compound; space group; system; method; remark; result
amorphous 2:2:1 indium-gallium-zinc oxide; -; "O atom (neighbours Ga at 1.93 Å (which has 6 O), In at 2.14 Å (6 O), In at 2.17 Å (5 O), In at 2.27 Å (6 O); 2.45 Å from the defect) at interstitial H (charge -1; as H on metal; nearest metals Zn at 1.9 Å, In at 1.9 Å, In at 2.1 Å, In at 3.2 Å and In at 3.3 Å)"; DFT (r2SCAN); "not checked against measurements; a learned potential made the glass; usually not the lowest form at this charge; without the cell's charged background, about 0.2 eV higher per unit of positive charge; with the core hole its sign may differ"; "initial-state contribution to the O 1s binding energy shift from the average over O atoms in the defect-free film -0.32 eV; initial-state chemical shift of the O 1s XPS binding energy from the same atom's defect-free value -0.51 eV"
3R-type bilayer BN with stacking sequence Ab-Bc; -; in-plane lattice strained +2% along both axes, site letters run upward, cations lowercase and anions uppercase; DFT-LDA; not checked against measurements; "vacuum-aligned VBM (upper-side vacuum) -6.049 eV; vacuum-aligned CBM (top-side vacuum reference) -1.840 eV"
wurtzite AlN with Sc on 25% of the cation sites; -; (0001) film at +1% biaxial strain, one quasi-random Al36Sc12N48 cell, lowest unconstrained path found for polarization reversal in 48 formula units; r2SCAN+rVV10; not checked against measurements; ΔEsw (switching barrier) 71.0 meV per formula unit
gas-phase reaction Ru(C6H6) + Si(OH)(NH2)3 → RuH(OSi(NH2)3)(C6H6); -; "second reactant: a molecular model of a silanol on nitride; surface modeled: silicon nitride"; ωB97X-D3(BJ) (ωB97X-V for some structures); -; "ΔS_rxn at 298 K and 1 bar -183.2 J/(mol K); ΔZPE of reaction 1.7 kJ mol⁻¹"
bare MgO(100); -; "etch step *OH + *OH → *O + H2O(g) (H2O forming from OH and a neighbouring OH; once the site has reacted with 2 HBr), 1.41 nm² cell"; r2SCAN+rVV10; "not checked against measurements; may include halogens' moves to other cations; other bonds change too; the initial surface may have a lower form"; reaction energy (to the separated products, at the best site found) 1.90 eV
amorphous InGaZnO4 of low density (5.53 g/cm³); -; "In atom (neighbours O at 2.02, 2.11, 2.12, 2.13 and 2.21 Å; nearest metal Ga at 3.01 Å; 2.69 Å from the defect) at interstitial H (charge 0; as H on metal; nearest metals In at 2.1 Å, In at 2.7 Å, In at 2.8 Å, Zn at 3.0 Å and In at 3.4 Å)"; DFT (r2SCAN); "a learned potential made the glass; this method's Ga and In couplings were 30 to 70% too small in two measured radicals; the isotropic part lacks core polarization; this form is never the stable one in HSE06"; "a_iso(¹¹⁵In) -104 MHz; smallest-magnitude eigenvalue of the In-115 hyperfine matrix -101 MHz; ¹¹⁵In hyperfine coupling tensor principal component (intermediate in magnitude) -102 MHz; ¹¹⁵In HFCC (largest-magnitude principal component) -108 MHz"
O-covered Mo(110) (0.50 ML, threefold sites, 2×1); -; "surface Mo atom (bonded to 2 O and 10 Mo, and to N of the adsorbate; 1.1 Å below the adsorbate-free surface's top heavy atom) beside intact adsorbed Zr(NMe2)4, adsorption density 0.89 nm⁻²"; RPBE ΔSCF on r2SCAN+rVV10 geometries; "its lab check passed, but had no case like this; partly dissociated, with a bond stretched by over 18%"; "BE(Mo 3d5/2) relative to the Fermi edge with single-line experimental calibration 228.33 eV; Mo 3d5/2 relative binding energy (substrate line set to zero) 0.44 eV"
interstitial Ca atom in organosilicate glass (SiCOH) with one methyl per three Si atoms; -; averaged over the lowest-energy site in each cell; r2SCAN+rVV10 on r2SCAN geometries; "not checked against measurements; the glass is a bond-switching model"; (+2/0) CTL above the VBM 3.65 eV
Ru; #194; hop of a single Sn impurity into an adjacent Ru vacancy, hop length 2.64 Å, hop vector (0.33, 0.67, 0.5) in units of the lattice vectors a, b, c; RPBE + a wind-force scattering model; "the same calculation in r2SCAN missed its lab check; its sign is often wrong in transition metals"; electron-wind coefficient K = Z*_wind ρ for current along the jump (negative for a push along the electron flow) 94 μΩ cm
inward diffusion of C at the Al-terminated θ-CuAl2(001) surface; -; 1.4 C atoms/nm², from its most stable site on the surface to that up to 2.15 Å deep; r2SCAN+rVV10 on rescaled rev-vdW-DF2 geometries; not checked against measurements; ZPE-uncorrected overall barrier 1.38 eV
LaNiSn2; #63; DFT-r2SCAN optimised structure, a0 < c0 < b0; LAK + Boltzmann transport with a constant mean free path; not checked against measurements; "three-axis average of the transverse orbital MR at a field-mean free path product of 100 T nm 2.1 %; three-axis average of the transverse orbital MR at a field-mean free path product of 1000 T nm 46 %; longitudinal orbital magnetoresistance Δρ/ρ at Bℓ = 100 T nm, averaged over three axes 0.97 %; longitudinal orbital magnetoresistance Δρ/ρ at Bℓ = 1000 T nm, averaged over three axes 18 %"
amorphous Al2O3 surface bearing 7.2 OH groups per nm²; -; "tricarbonyl(trimethylenemethane)ruthenium adsorbed on a full inhibitor layer of (dimethylamino)trimethylsilane (bound by SiMe3(NMe2) + H* → SiC3H9* + C2H7N; 2.7 per nm²), 10 Pa gas pressure, 1.11 nm² cell"; transition-state theory on rev-vdW-DF2//r2SCAN+rVV10; "not checked against measurements; one patch of a glass that a learned potential made; the slab has a lower form; with estimated vibrations"; log10 of the equilibrium fractional coverage by the intact molecule at 250 °C, ignoring reactions -9.0
splitting of chemisorbed CH3CH2CHC into adsorbed CH3CHCHC and a hydrogen adatom on Al-terminated Al3Ti(110); -; -; rev-vdW-DF2; -; "stretched C-H bond length in the TS geometry (bond breaking) 1.73 angstrom; imaginary frequency of the transition state (magnitude, rigid slab) 745 cm-1; net adsorbate charge at the transition state from Bader analysis -2.04 e; ZPVE correction to the forward barrier height -0.21 eV"
hydroxylated m-ZrO2(-111), bridging OH coverage 4.5 nm⁻²; -; reaction OH* + BuPO3H2 → O2P(OH)Bu* + H2O (BuPO3H2 = butylphosphonic acid), 1.33 nm² supercell; optB88-vdW//r2SCAN+rVV10; not checked against measurements; "ΔE_rxn (separated reactants → adsorbed products) -2.79 eV; ΔE_rxn (separated reactants → separated products) -1.53 eV; byproduct desorption energy, E_des 1.26 eV"
nucleophilic cleavage of the Ge–H bond in GeH2(GeH3)–H (a cluster model for Ge) by the F⁻ anion in aqueous media; -; 3 more waters included explicitly, 1 mol dm⁻³ etchant, proceeds directly with no adduct; PBE0-D3(BJ)/SMD//B3LYP-D4; "this method missed its lab check; the change with temperature is unreliable; ωB97M-V's barriers for Ge and SiGe are far above those from measured etch rates"; common logarithm of the transition-state theory (TST) rate per bond per second in 1 molar etchant at 80 °C -13.3
monoclinic HfO2; #14; aluminum substitutional on hafnium, charge +1, spin 1, about C1 symmetry, nucleus: Hf with 7 O at 2.01 to 2.29 Å, 4.08 Å from the atom with the most spin; r2SCAN on HSE06 geometries; "a lower, rearranged state exists; the isotropic part lacks core polarization"; "A_iso(¹⁷⁷Hf) -9.55 MHz; ¹⁷⁷Hf dipolar HFC A_dip (A∥ = A_iso + 2A_dip) 0.22 MHz"
amorphous 4:1:1 indium-gallium-zinc oxide; -; "O atom (neighbours In at 2.10 Å (which has 5 O), Zn at 2.15 Å (4 O), In at 2.15 Å (5 O), In at 2.19 Å (6 O); 2.65 Å from the defect) at an O vacancy holding one H (charge +1; as H on metal; the missing O was bonded to 3 In and 1 Ga; nearest metals In at 2.2 Å, In at 2.3 Å, Zn at 2.8 Å, In at 2.8 Å and Ga at 3.3 Å)"; LAK ΔSCF on r2SCAN geometries; "not checked against measurements; a learned potential made the glass; without the cell's charged background, about 0.2 eV higher per unit of positive charge"; ΔEB(O 1s) with respect to the pristine-film O average -0.11 eV
amorphous 3:1:2 indium-gallium-zinc oxide; -; "O atom (bonded to 3 In and 1 Zn; 2.37 Å from the defect) at interstitial H (charge +1; as a hydroxyl; nearest metals In at 2.6 Å, In at 2.6 Å, In at 2.7 Å, In at 3.1 Å and In at 3.3 Å)"; HSE06 on r2SCAN geometries; "such values missed their lab check; a learned potential made the glass"; ¹⁷O quadrupole coupling constant (C_Q) -2.69 MHz
P21/c ZrO2 with 6.25% of the cations replaced by Sn; -; fully relaxed, single Zr30Sn2O64 SQS; DFT (r2SCAN); not checked against measurements; "smallest pseudocubic lattice constant 5.153 angstrom; middle pseudocubic lattice parameter 5.209 angstrom; longest edge of the pseudocubic cell 5.344 angstrom"
Si0.5Ge0.5(100)-(2×1) with its dimer atoms each bearing one Cl; -; etch step (*Ge)(*GeCl)(*Si)SiCl + H(g) → (*Ge)(*Si)SiHCl + *GeCl• (H• breaking the Si-Ge dimer bond, from the Si side), 1.22 nm² surface cell; HSE06-D3(BJ)//r2SCAN+rVV10 with a ωB97M-V cluster correction; "not checked against measurements; one random arrangement of the alloy"; ΔE_rxn (separated reactants → product) -1.39 eV
clean c-TaN(100) with a distorted structure; -; "surface N atom (bonded to 5 Ta, and to Si of the adsorbate; 0.4 Å below the adsorbate-free surface's top heavy atom) beside reacted SiH4 (split into SiH2 (on N and Ta) and 2 × H (on Ta)), adsorption density 0.65 nm⁻²"; RPBE ΔSCF on r2SCAN+rVV10 geometries; "its lab check passed, but had no case like this; the thin slab distorts; the surface is metastable, as it has a lower form; the slab is probably too thin, so it may be 0.4 eV off; other products may be lower"; "BE(N 1s) relative to the Fermi edge with single-line experimental calibration 397.98 eV; N 1s relative binding energy (substrate line set to zero) -0.47 eV"
Cu; #225; relaxed [111] tensile loading at a fixed hydrostatic pressure of 4 GPa, with the pressurized crystal as the stress and strain reference; DFT (r2SCAN); -; "deformation enthalpy at 1% elongation 0.9 meV atom⁻¹; deformation enthalpy at 2.5% elongation 5.4 meV atom⁻¹; deformation enthalpy at 5% elongation 20.6 meV atom⁻¹; deformation enthalpy at 7.5% elongation 44.0 meV atom⁻¹; deformation enthalpy at 10% elongation 74.0 meV atom⁻¹"
β-Si3N4(0001) with 6.0 NH2 and 6.0 NH per nm²; -; "reaction N-SiH2(NEt2)* + N → N-SiH2(NEtCHMe)* + NH (hydrogen abstraction by a radical; following N-H* + SiH2(NEt2)2 → N-SiH2(NEt2)* + HNEt2; the grafted Si is bonded to one NH of the surface), 1.50 nm² cell"; HSE06-D3(BJ)//r2SCAN+rVV10; -; "calculated thin-slab band gap including surface states before the reaction 4.20 eV; vacuum-referenced highest occupied level of the unreacted slab -4.97 eV; E_LUMO of the slab vs. vacuum (before the step) -0.77 eV; calculated electronic gap of the thin slab model with its surface states in the TS structure 2.70 eV; calculated E_LUMO − E_HOMO of the thin slab after the step (surface states counted, any volatile product removed) 2.74 eV; energy of the slab's highest occupied state with respect to vacuum after reaction and desorption of any gaseous byproduct -3.65 eV"
HfZrO4; #7; vacancy on the oxygen sublattice, on the O sublattice with 2 Hf and 2 Zr neighbours, average bond length 2.19 Å, total magnetization 1 μB for q = -1 and 0 μB for q = -2; HISS; such values missed their lab check; vertical photoionization energy for electron emission from charge state -2 1.29 eV
Si(100)-(2×1), with one H on each dimer atom; -; loss peak (mostly the Si-H stretch of SiH bonded to three Si) in the infrared difference spectrum (after less before, reacting groups only, field normal to the surface, 20 cm-1 line width) of the step Si-H* + Hf(NEtMe)4 → Si-Hf(NEtMe)3* + HNEtMe, 1.2 nm² cell; r2SCAN+rVV10; "not checked against measurements; this method's intensities are noisy on Si and Ge, and weak ones by twofold or more; the product may have lower forms"; decrease in IR intensity per cell (single-line equivalent, matched by peak height) 53 km/mol
4H-SiC; -; pair made of a phosphorus substitutional on carbon and a vacancy on the carbon sublattice, 4H polytype, charge +2, spin 1/2, on the quasi-cubic site of C and the quasi-cubic site of C, about C1 symmetry, nucleus: C with 4 Si at 1.87 to 1.89 Å, 4.96 Å from the atom with the most spin, mean of 2 alike; hybrid DFT (HSE06); -; "A_iso(¹³C) 19.2 MHz; axial component b of the carbon-13 hyperfine tensor (A∥ = a + 2b) 3.04 MHz; integrated spin magnetization in the atom's Voronoi volume 0.030 electrons; integrated s spin density inside the atomic PAW sphere 0.003 electrons; l = 1 component of the spin population in the atom's PAW sphere 0.015 electrons"
amorphous SiO2 with 4.1 OH per nm²; -; "reaction O-H* + Ru(tmm)(CO)3 → O-Ru(CO)3(tmm·H)* (Ru(tmm)(CO)3 = tricarbonyl(trimethylenemethane)ruthenium) at a full inhibitor layer of butyl(dimethylamino)dimethylsilane (bound by SiMe2(nBu)(NMe2) + H* → SiC6H15* + C2H7N; 2.1 per nm²), 1.45 nm² cell, gas at 10 Pa"; transition-state theory on HSE06-D3(BJ)//r2SCAN+rVV10; "not checked against measurements; from a constrained structure, not a true saddle; one patch of a glass that a learned potential made; the slab has a lower form; with estimated vibrations"; "activation energy for reaction out of the adsorbed state from the Arrhenius equation at 250 °C 1.46 eV; lg(k/s⁻¹) for the reaction starting from the adsorbed state, 250 °C -2.2; common logarithm of the rate coefficient for the reverse process (per second) at 250 °C 5.9; lg(rf / s⁻¹) per site, reverse reaction excluded, T = 250 °C -12.3"
the gas-phase dissociative electron attachment e⁻ + TiF2(OH) → TiF2 + OH⁻; -; -; B2GP-PLYP-D3(BJ)//ωB97X-D3(BJ); not checked against measurements; thermodynamic threshold (T = 0 K) 3.44 eV
GeSi3; #115; interstitial arsenic atom, ordered phase of the alloy; DD-RSH-CAM; "a lower state may be missing; a charge may not be stable; this method missed its lab check"; "(+1/0) CTL above the VBM 0.41 eV; (+1/0) CTL below the CBM 0.48 eV; (0/−1) CTL above the VBM 0.56 eV; (0/−1) CTL below the CBM 0.33 eV"
initially clean TiN(100) with 16.8 F atoms added per nm²; -; recoil ejection of F from the surface, T = 0 K, cell area A = 0.71 nm², E_recoil = 6.123 eV, outward and ⊥ surface, outermost F bound to 1 surface Ti, single trajectory; r2SCAN molecular dynamics; the fragment may still share charge with the slab where its flight was stopped; "out-of-plane kinetic energy of the fluorine atom at 7.14 fs 4.67 eV; out-of-plane kinetic energy of the fluorine atom at 15.72 fs 3.05 eV; out-of-plane kinetic energy of the fluorine atom at 24.42 fs 2.14 eV; out-of-plane kinetic energy of the fluorine atom at 36.8 fs 1.60 eV; out-of-plane kinetic energy of the fluorine atom at 50.74 fs 1.35 eV"
SiO2 on Si(001); -; "O atom (bonded to 2 Si at 1.62 Å with an angle of 132°; 3.8 Å from the defect's centre; 3.0 Å into the amorphous SiO2 from the interface) at a Si dangling bond (backed by three Si, a model of the Pb1 centre) with added Cl (charge 0; at the interface) in a stack"; HSE06 ΔSCF; "atoms' shifts narrowly missed their lab check; one small model of the interface"; oxygen 1s binding energy minus its average over the interior of the amorphous SiO2 lacking the defect -0.34 eV
Zn + Nb system (two neutral atoms in free space); -; lowest electronic state found, relative to the separated-atom limit; scalar-relativistic CCSD(T); not checked against measurements; "potential energy of interaction with the atoms 0.9 Å apart 205.5 eV; potential energy of interaction with the atoms 1 Å apart 130.7 eV; potential energy of interaction with the atoms 1.1 Å apart 84.50 eV; potential energy of interaction with the atoms 1.2 Å apart 55.20 eV; potential energy of interaction with the atoms 1.3 Å apart 36.48 eV; potential energy of interaction with the atoms 1.4 Å apart 24.46 eV"